Computed values

With HSEsol, we obtain for Co3Pt3Ni2 [Fmmm] a N(E) within ~0.4 eV of E_F of 0.371 states/eV per atom, a spin polarization near E_F of -45.81 % and a maximum site-projected spin moment of 2.328 Bohr magnetons.

With HSE06, we obtain for Mn3PtAs [P-4m2] a N(E) within ~0.4 eV of E_F of 0.253 states/eV per atom and a maximum site-projected spin moment of 4.549 Bohr magnetons.